First-principles data

| Compound | Space group | Case | Theory | Remark | Result |
|---|---|---|---|---|---|
| bare Cu(111) | - | reaction [C2H3O2]* + HfI4 → I* + [C2H3O2]HfI3* at a full inhibitor layer of acetic acid (bound by AcOH → C2H3O2* + ½ H2; 6.7 per nm²), less one molecule per cell,, 1.48 nm² cell, gas at 10 Pa | transition-state theory on r2SCAN+rVV10 | not checked against measurements; from a constrained structure, not a true saddle; the top may be a constrained point on the way into the layer; with estimated vibrations | log10 of the site-normalised net rate (s⁻¹) at 150 °C, parallel reactions not considered 0.6; log10 of the site-normalised net rate (s⁻¹) at 250 °C, parallel reactions not considered 0.5; log10 of the site-normalised net rate (s⁻¹) at 350 °C, parallel reactions not considered 0.4 |
| Os | P6_3/mmc, no. 194 | unsupported nanowire of diameter 1.65 nm with its axis along [10-10], made, 72 atoms per repeat | PBEsol on rescaled r2SCAN geometries | this method missed its lab check on elements' work functions | work function 4.99 eV |
| gas-phase reaction AsH2(vinyl) → AsH + C2H4 | - | - | transition-state theory on r2SCAN-D4//PBE0-D3(BJ) | not checked against measurements; the products need a change of spin | log10 of the high-pressure-limit unimolecular rate constant k∞ in s⁻¹ at 200 °C -3.6; log10 of the high-pressure-limit unimolecular rate constant k∞ in s⁻¹ at 300 °C -0.6; log10 of the high-pressure-limit unimolecular rate constant k∞ in s⁻¹ at 400 °C 1.5 |
| Ga1 In1 O4 Zn1 | P2/m, no. 10 | pair made of interstitial F and substitutional Mg on the Zn site, Ga and Zn ordered in rows, charge 0, spin 1/2, about C1 symmetry, nucleus: Zn with 5 O at 1.96 to 2.08 Å, 2.08 Å from the atom with the most spin | DD-PBE0 on HSE06 geometries | a lower, rearranged state exists; the isotropic part lacks core polarization | a_iso(⁶⁷Zn) -24.5 MHz; axial hyperfine parameter b(⁶⁷Zn) (where A∥ = a + 2b) 1.32 MHz |
| breakdown of CH3C already adsorbed on nickel (111) into CH3* and adsorbed C | - | - | rev-vdW-DF2 | not checked against measurements | reaction energy for separately adsorbed reactants and products 1.00 eV |
| otherwise hydrogen-covered silicon (110) surface | - | reaction SiH2Cl2(g) → SiH2Cl* + Cl* (dissociative adsorption) at two bonded surface atoms (bare Si and bare Si), 1.25 nm² cell | HSE06-D3(BJ)//r2SCAN+rVV10 with a ωB97M-V cluster correction | not checked against measurements | adsorption energy before reaction (negative if bound) -0.50 eV; energy of the product relative to the separated reactants -2.36 eV |
| amorphous phase of In-Ga-Zn-O with 4:2:3 cation stoichiometry | - | Ga atom (bonded to 4 O; 3.34 Å from the defect) at an O vacancy holding two H (charge +2; as one H on metal and a hydroxyl; the missing O was bonded to 4 In; nearest metals In at 2.1 Å, In at 2.3 Å, In at 2.6 Å, In at 2.6 Å and In at 3.3 Å) | LAK on r2SCAN geometries | such values missed their lab check; a learned potential made the glass | ⁷¹Ga QCC (C_Q) 20.3 MHz |
| appearance of Cl⁺ from gaseous GaCl(PH3) under electron impact (co-products: Ga(PH3) + 2 e⁻) | - | - | ωB97M-V//ωB97X-D3(BJ) | not checked against measurements | E_th (thermochemical, 0 K) 17.72 eV |
| dissociation of adsorbed HCO into adsorbed CO and H on Ni/Si-terminated NiSi(010) (b < a < c setting) | - | - | harmonic transition-state theory on rev-vdW-DF2 | this method missed its lab check on barriers | 200 °C forward rate constant, log10(k/s⁻¹) 2.1; 300 °C forward rate constant, log10(k/s⁻¹) 4.1; 400 °C forward rate constant, log10(k/s⁻¹) 5.5; common logarithm of the rate constant of the back reaction in s⁻¹ per site, at 300 °C and unit coverages 4.9 |
| capture of a free electron by vapor-phase GaH3(CO) with dissociation to GaH3⁻ + CO | - | - | CCSD(T)//ωB97X-D3(BJ) | not checked against measurements | E_th (thermochemical, 0 K) -0.01 eV |
| gaseous MeCN | - | name: acetonitrile | ωB97M-V//ωB97X-D3(BJ) | - | ΔE for cation relaxation from the neutral equilibrium structure -0.27 eV |
| gas-phase reaction Mo(OMe)6 + H2O → Mo(OH)(OMe)5 + MeOH | - | - | CCSD(T)//PBE0-D3(BJ) | not checked against measurements; the barrier from the reactants' complex may be much higher | one-step enthalpic barrier at 298 K, measured from the isolated reactants 57.4 kJ/mol |
| bridged organosilica glass (SiCOH) with 25% CH2 and 75% O bridges (simulated as Si32C16O48H32) | - | one Xe atom, at one cell's bottleneck, in a ring of 10 Si, 3 C and 7 O atoms, centred 1.27 Å from the nearest atom of the undisturbed glass, closest contact Xe to H 2.57 Å, at the transition state | r2SCAN+rVV10 | the glass is a bond-switching model | highest harmonic vibrational wavenumber of the guest in the rigid glass 130 cm^-1; 2nd highest harmonic frequency of the guest (host atoms fixed) 70 cm^-1 |
| (2×2)-O_fcc/Ir(111) at θ_O = 0.25 | - | surface Ir atom (bonded to 9 Ir, and to O of the adsorbate; 1.2 Å below the adsorbate-free surface's top heavy atom) beside adsorbed atomic O, coverage 0.98 per nm² | r2SCAN on r2SCAN+rVV10 geometries | - | ground-state Bader charge of Ir 0.19 e; Bader charge on core-ionised Ir, counting the hole's positive charge 0.03 e |
| bixbyite In2O3 | Ia-3, no. 206 | pair made of interstitial F and substitutional Ge on the In site, charge +1, spin 1/2, on the In site with 6 O at a mean 2.18 Å, about C1 symmetry, nucleus: Ge with 6 O at 1.86 to 2.00 Å, part of the defect, 1.89 Å from the atom with the most spin | r2SCAN on HSE06 geometries | a lower, rearranged state exists; the isotropic part lacks core polarization | ⁷³Ge isotropic HF parameter a 13.9 MHz; b(⁷³Ge) (hyperfine tensor with A∥ = a + 2b) 0.41 MHz |
| B4 Rh8 Zn5 | Cmmm, no. 65 | r2SCAN structure, axes c < a < b | LAK + Boltzmann transport with a constant mean free path | the same calculation in r2SCAN missed its lab check; so anisotropic that a polycrystal's value can lie far from the mean | ordinary R_H (B ∥ a, B → 0, 295 K) 3.33 ×10⁻¹⁰ m³/C; ordinary low-field Hall coefficient R_H for B ∥ b at 295 K (negative for electrons) 2.23 ×10⁻¹⁰ m³/C; R_H (ordinary, B → 0, B ∥ c, T = 295 K, negative if electron-like) -0.530 ×10⁻¹⁰ m³/C; ordinary R_H at 295 K (low-field limit, directional average, negative if electron-like) 1.68 ×10⁻¹⁰ m³/C |